Crystal	Symmetry	Case	Functional	V/N [Å³/atom]
RbKH2F4	I422, No. 97	under 8 GPa pressure	DFT-LDA	11.4